{"formula": "MgZn₄O₅", "sg": "R3m, rhombohedral", "case": "biaxial ε_∥ = -2%, (101̄0) plane", "xc": "MACE-MPA-0 (machine-learned potential)", "strain energy E_s [meV atom⁻¹]": 5.851, "mean biaxial stress (tension positive) [GPa]": -3.744}
{"formula": "Cd6HgTe7", "sg": "R3m", "case": "+3% uniaxial strain along [0001], other dimensions held", "xc": "Stillinger-Weber (force field)", "strain energy E_s [meV atom⁻¹]": 6.732, "stress along the uniaxial loading direction (positive for tension) [GPa]": 2.093}
{"formula": "zinc-blende ZnSe", "sg": "F-43m", "case": "+3.6% biaxial strain in the (001) plane, other dimensions held", "xc": "PET-MAD-S 1.6 (machine-learned potential)", "strain energy E_s [meV atom⁻¹]": 22.82, "mean biaxial stress (tension positive) [GPa]": 4.131}
{"formula": "SrCuSb", "sg": "P6₃/mmc, hexagonal", "case": "ε_[0001] = -1%, uniaxial", "xc": "DFT (r2SCAN)", "strain energy E_s [meV atom⁻¹]": 0.556, "stress along the uniaxial loading direction (positive for tension) [GPa]": -0.660}